Formula; Functional; Remark; Surface stress change [N/m]
⅔ F + ⅓ Cl on Si(111) at +1.2% strain; VASP (PBE); counted from the hydrogen-terminated face; -0.265
As, F and I on +3%-strained Ge(111) at one-third monolayer each; VASP (PBE); counted from the hydrogen-terminated face; 0.498